| formula | space group | case | functional | remark | result |
|---|---|---|---|---|---|
| amorphous HfO2 with 6.7 F per nm² | - | etch step *HfF5 + *O + HF(g) + HF(g) → *HfF5-F + *O-H + HF(g) (HF splitting its H-F bond over HfF5 and O, with a second HF as the proton's relay), at a site where one Hf atom starts bonded to F at 1.89, F at 2.06, F at 2.09, F at 2.15, F at 2.16, O at 1.96 Å, 1.19 nm² cell | r²SCAN+rVV10 | not checked against measurements; an adsorbed atom ends beneath the surface; one patch of a glass that a learned potential made; one site of one small amorphous model; the surface is metastable, as it has a lower form | ΔE<sub>rxn</sub> (separated reactants → separated products, most favourable site found) -0.89 eV |
| low-cristobalite SiO<sub>2</sub>(101) (single-silanol coverage: 4.9 nm⁻²) | - | loss peak (mostly the Si-O stretch of O bonded to Hf and Si) in the infrared difference spectrum (after less before, reacting groups only, field normal to the surface, 20 cm-1 line width) of the step O-HfCl3* + MeOH → O-HfCl2(OMe)* + HCl (earlier: HfCl4 binds at O-H and loses Cl as HCl), cell area 1.6 nm² | r²SCAN+rVV10 | not checked against measurements; the product may have lower forms | IR int. loss (normalized per cell, height-matched single line) 210 km/mol |
| second intermediate in the aqueous cleavage of the Si-Si bond of Si(OH)3-SiH2F (a cluster model of silicon) by water | - | 3 further explicit waters, in pure water, associative path; at this point: with the bond broken and a new group on the center | B3LYP-D4/C-PCM | - | interatomic distance r(Si-Si) for the bond to the departing group 4.238 Å |
| reaction Ir(C2H4)2(Cp)* + O* → Ir(cyclo[CCHCHCHCH])(C2H4)2* + OH* on Ir(211) precovered with 7.7 O per nm² | - | surface cell area 1.82 nm² | r²SCAN+rVV10//rev-vdW-DF2 | the same calculation in rev-vdW-DF2 missed its lab check on clean surfaces' barriers; the barrier may be too high, as the path starts above the reactants' lowest state; it binds differently on the clean surface; the clean surface's cell may differ in width | ΔE<sub>a</sub>,app (covered − clean), with gas-phase reference states 3.58 eV |
| H_i close to the Ge(001)–GeO<sub>2</sub> boundary | - | within amorphous GeO<sub>2</sub>, 5.0 Å off interface 1, attached to 1 O in charge state q = +1, to 1 O in charge state q = -1 | TASK | one site in one model; shallow levels aren't counted; includes a wider rearrangement of the stack; the H stays a proton, with its electrons on the stack's own atoms; its depth differs with its charge | q(E<sub>F</sub> = E<sub>VBM</sub>), Ge 1 e; stable charge state with the Fermi level at the conduction band minimum of Ge -1 e |
| 4H-SiC | P63mc | interstitial N, 4H polytype, charge -1, no free-carrier scattering, averaged over directions | r²SCAN + T-matrix and Boltzmann transport | this method missed its lab check on dopants that give free carriers; the defect's scattering is probably a little low | k<sub>L</sub> (300 K, defect conc. 1e17 cm⁻³) 427 W m-1 K-1; κ<sub>L</sub> at 300 K with 1 × 10¹⁸ defects/cm³ 414 W m-1 K-1; k<sub>L</sub> (300 K, defect conc. 1e19 cm⁻³) 342 W m-1 K-1; lattice contribution to the thermal conductivity at 300 K with 1 × 10²⁰ defects per cm³ 189 W m-1 K-1 |
| the aqueous cleavage of the Si-O bond of Si(OSiH3)3-OH (a cluster model of SiO2) by NH3 | - | 3 further explicit waters, etchant at 1 mol/L, associative path | PBE0-D3(BJ)/SMD//B3LYP-D4 | this method missed its lab check | ΔG<sub>RC</sub> relative to isolated reactants (T = 25 °C) 15.8 kJ mol⁻¹; Gibbs energy ΔG at 25 °C of transition state 2 (2 hydrogen transfers) referenced to infinitely separated reactants 123.5 kJ mol⁻¹; G<sub>rel</sub> of intermediate 2 (adduct, 25 °C, reference: reactants at infinite separation) 125.5 kJ mol⁻¹; relative Gibbs energy of the third transition state (hydrogen transfer, 25 °C, separated reactants = 0) 127.9 kJ mol⁻¹ |
| complexation reaction [Ge(HPO<sub>4</sub>)(OH)<sub>4</sub>]²⁻ + H<sub>3</sub>PO<sub>4</sub> = [Ge(HPO<sub>4</sub>)(H<sub>2</sub>PO<sub>4</sub>)(OH)<sub>3</sub>(H<sub>2</sub>O)]²⁻ in water | - | ligand, in any protonation state: phosphate | ωB97M-V/SMD//B3LYP-D4 with 12 explicit outer waters | not checked against measurements, and ωB97M-V/SMD's mean absolute error on binding constants is 2.5 log units | logarithmic equilibrium constant log K at 25 °C 6.3; standard Gibbs energy of reaction (Δ<sub>r</sub>G°) at 25 °C -36.1 kJ mol⁻¹ |
| B4 zinc(II) oxide | - | As-on-O substitution (As<sub>O</sub>), total spin moment of 1 μB in the 0 charge state and 0 μB in the -1 charge state | DD-r²SCAN | - | configuration-coordinate difference ΔQ between the q = 0 and q = -1 equilibrium geometries 2.39 amu^½ Å; largest single-atom relaxation between charge states 0 and -1 0.11 Å |
| amorphous In-Ga mixed oxide with a molar In-to-Ga ratio of 1:1 | - | In atom (bonded to 5 O and 1 H; to 6 O without the defect; 2.05 Å from the defect) at an O vacancy holding one H (charge +1; as H on metal; the missing O was bonded to 2 In and 2 Ga; nearest metals Ga at 1.6 Å, In at 2.2 Å, In at 2.3 Å, Ga at 2.6 Å and Ga at 3.6 Å) | HSE06 on r²SCAN geometries | such values missed their lab check, which had only other elements; a learned potential made the glass | ¹¹⁵In quadrupolar coupling constant C_Q -259 MHz |
| Si(110), with one H on each top Si atom | - | etch step (*Si)(*SiH)2Si• + CHF3(g) → (*Si)(*SiH)2SiF + CHF2(g) (the dangling bond taking F from CHF3), 1.25 nm² cell | r²SCAN+rVV10 | its k-points omit Γ, so the gap may be too wide | calculated energy gap E<sub>g</sub> of the thin slab with its surface states prior to the reaction 1.21 eV; calculated band gap of the thin slab at the transition state, including surface states 0.88 eV; calculated gap between the highest occupied and lowest unoccupied levels of the thin slab, surface states included, after the step and loss of any gaseous product 2.08 eV |
| gas-phase ligand exchange between Ga(CH<sub>3</sub>)<sub>3</sub> and GeH<sub>4</sub> to form GaH(CH<sub>3</sub>)<sub>2</sub> and GeH<sub>3</sub>CH<sub>3</sub> | - | - | PW6B95-D3(BJ)//ωB97X-D3(BJ) | not checked against measurements | 298 K reaction enthalpy 4.8 kJ mol⁻¹ |
| amorphous multicomponent oxide with In, Ga and Zn cations in a mole ratio of 3:1:1 | - | O atom (neighbours In at 2.04 Å (which has 6 O), In at 2.10 Å (5 O), In at 2.10 Å (6 O); 2.81 Å from the defect) at an O vacancy holding one H (charge +1; as H on metal; the missing O was bonded to 2 In, 1 Ga and 1 Zn; nearest metals Ga at 1.7 Å, In at 2.2 Å, In at 2.3 Å, Zn at 2.7 Å and Ga at 3.2 Å) | LAK on r²SCAN geometries | such values missed their lab check; a learned potential made the glass; includes a lasting rearrangement of the glass | NQCC C_Q for ¹⁷O 4.05 MHz; EFG asymmetry parameter η 0.74 |
| sapphire (aluminum oxide) | - | interstitial Ni (Ni<sub>i</sub>), total spin moment of 1 μB in the +1 charge state and 0 μB in the 0 charge state | DD-r²SCAN | such values missed their lab check | vertical PL energy, conduction band electron captured by the defect at q = +1 0.20 eV; vertical electron photoionization energy of the defect in charge state 0 4.76 eV; vertical PL energy, valence band hole captured by the defect at q = 0 5.39 eV; vertical hole photoionization energy of the defect in charge state +1 9.95 eV |
| gaseous Zn(NEtMe)2 | - | name: bis(ethylmethylamido)zinc | binary-encounter-Bethe (BEB) theory on Hartree-Fock orbitals with an ωB97M-V threshold | this method missed its lab check | maximum total ionisation cross section by electron impact 23.8 Å² |
| gaseous AsF | - | name: arsenic monofluoride | binary-encounter-Bethe (BEB) theory on Hartree-Fock orbitals with an ωB97M-V threshold | this method missed its lab check | maximum total ionisation cross section by electron impact 4.58 Å² |
| bulk YF3 | Pnma | etch reaction YF3(s) + 3 H(Me2amd)(g) → Y(Me2amd)3(g) + 3 HF(g) (Me2amd = N,N'-dimethylacetamidinate) | HSE06-D3(BJ)//r²SCAN+rVV10 | only r2SCAN+rVV10 has a lab check's verdict | overall reaction energy per atom removed 5.37 eV |
| Cl elimination from adsorbed SiHCl<sub>3</sub> to adsorbed SiHCl<sub>2</sub> on Si-terminated CoSi<sub>2</sub>(111) carrying 4.0 Cp/nm² | - | surface cell area 1.49 nm² | optB88-vdW//rev-vdW-DF2 | the same calculation in rev-vdW-DF2 missed its lab check on clean surfaces' barriers; the layer has a lower arrangement that the search missed; the barrier may be too low, as DFT didn't follow the whole path | energy barrier for the surface reaction from the adsorbed initial state 1.86 eV; saddle-point energy with respect to the gaseous reactant 1.26 eV |
| amorphous multicomponent oxide with In, Ga and Zn cations in a mole ratio of 10:1:1 | - | In atom (bonded to 5 O at 2.03 to 2.22 Å), pristine, quenched model 5 | DFT (r2SCAN) | such values missed their lab check, which had only other elements; a learned potential made the glass | ¹¹⁵In quadrupolar coupling constant C_Q 200 MHz; EFG asymmetry parameter η 0.60 |
| Ir in place of one Pd atom in the top plane of the Pd(100) surface | - | - | BEEF-vdW on rescaled rev-vdW-DF2 geometries | the same calculation in rev-vdW-DF2 missed its lab check on pure metals | formation energy of substitutional Ir on the Pd site (referenced to the elemental solids) 0.99 eV; segregation energy ΔE<sub>seg</sub> referenced to a like site 3.9 Å beneath the surface (negative values favour this site) 0.55 eV |
| ordered Hf<sub>0.5</sub>Zr<sub>0.5</sub>O<sub>2</sub> | No. 7 | La-on-Zr substitution next to a N-on-O substitution (La<sub>Zr</sub>–N<sub>O</sub>), polar o-phase, (001) planes stacked Hf/Zr/Hf/Zr, q = 0, O site with 2 × d(Zr–O) of 2.04–2.16 Å and 1 × d(Hf–O) of 2.13 Å | DFT (r2SCAN) | such values missed their lab check, which had only other elements | initial-state ΔBE(Zr 3d) vs. defect-free crystal (single atom at r = 2.7 Å from defect center) -0.17 eV; initial-state ΔBE(Zr 3d) vs. defect-free crystal (single atom at r = 3.7 Å from defect center) 0.06 eV |
| (La,Ta)-codoped HfO<sub>2</sub> in the non-polar Pbcn phase, with La on 6.25% and Ta on 6.25% of cation sites | - | -2% biaxial strain relative to the polar phase's (001) plane, lowest-energy orientation for this phase, one Hf<sub>28</sub>La<sub>2</sub>Ta<sub>2</sub>O<sub>64</sub> SQS cell | DFT (r2SCAN) | not checked against measurements | smallest pseudocubic lattice constant 4.968 Å; median of the three pseudocubic lattice parameters 5.168 Å; longest edge of the pseudocubic cell 5.747 Å |
| gas-phase dissociative electron attachment e⁻ + GaCl2(OiPr) → GaCl(OiPr)⁻ + Cl | - | - | CCSD(T)//ωB97X-D3(BJ) | not checked against measurements | thermochemical onset at 0 K 1.51 eV |
| ligand substitution in aqueous medium according to [Sn(CH<sub>3</sub>N<sub>5</sub>)(OH)(H<sub>2</sub>O)<sub>2</sub>]⁺ + CH<sub>2</sub>N<sub>5</sub>⁻ → [Sn(CH<sub>2</sub>N<sub>5</sub>)(CH<sub>3</sub>N<sub>5</sub>)(OH)] + 2 H<sub>2</sub>O | - | ligand, in any protonation state: 5-aminotetrazolate | r²SCAN-D4/SMD//B3LYP-D4 with no outer waters | the same calculation in ωB97M-V/SMD missed its lab check; the method's mean absolute error on like measurements is 10.1 log units | lg K for complex formation at 25 °C 6.1 |